Simulation summary

## CsSn4Bi3 (space group P4/mmm)
r²SCAN+SOC results
formation energy from the elements: -0.02 eV/atom